We ran r²SCAN on Cr2Co (Fd-3m) (on the lattice of Cr2Ru) and found that its density of electronic states g(E) within roughly 0.2 eV on either side of the Fermi level is 1.116 states/eV per atom, its spin polarization near E_F is -25.08 % and its highest spin moment of any atom is 1.548 μB.
When TiTa7 (P4/mmm) is calculated with MS-PBEl, the density of electronic states g(E) within roughly 0.2 eV on either side of the Fermi level is 1.529 states/eV per atom.
We ran r²SCAN on TaNb2Si6 (I212121) (I212121 order with 33% unlike pairs) and found that its mass per unit volume is 6.808 g/cc, its average nearest-neighbour interatomic distance is 2.572 Å, its length of lattice vector a is 4.788 Å, its lattice parameter b is 8.297 Å and its c is 13.15 Å.
When Lu3FeO6 (Cmc2_1) is calculated with r²SCAN, the ΔH_f is -3.33 eV per atom.
We ran r2SCAN-L on NiAuCuIn (P4_222) (remark: doubtful: it includes the strain energy of another functional's geometry) and found that its energy per atom referenced to the F-43m atomic arrangement is -1.287 meV/atom.
When K2TiN2 (P-3m1) is calculated with LDA, the mean atomic volume is 17.1 A^3/atom.
We ran PBEsol+SOC on Zr2Co3NiSi4 (P-4m2) and found that its density of electronic states g(E) within roughly 0.2 eV on either side of the Fermi level is 0.666 states/eV per atom, its highest spin moment of any atom is 0.375 μB and its largest single-atom μ_orb (magnitude) is 0.021 μB.
When ordered Ba0.5Ca0.5ZrO3 (Amm2) is calculated with SCAN, the calculated VBM–CBM gap is 3.90 eV.
When unstrained CdGeAs2 (chalcopyrite, I-42d) is measured, the band gap is 0.54 eV. We ran HSE06 on chalcopyrite CdGeAs2 (I-42d) (-3.6% biaxial strain in the (100) plane, other dimensions held) and found that its calculated VBM–CBM gap is 0.89 eV.
When Mg2Y3Al (P-3m1) (on the lattice of Mg2Y3In) is calculated with MS2, the density of electronic states g(E) within roughly 0.2 eV on either side of the Fermi level is 0.835 states/eV per atom.
When YbFe2Ge2 (I4/mmm) (no spin) is calculated with BLYP, the density of electronic states g(E) within roughly 0.4 eV on either side of the Fermi level is 1.090 states/eV per atom.
When ordered Tl2Cd0.5Hg0.5Se2 (P2/m) is calculated with PBEsol (remark: doubtful), the lattice parameter b is 4.114 Å.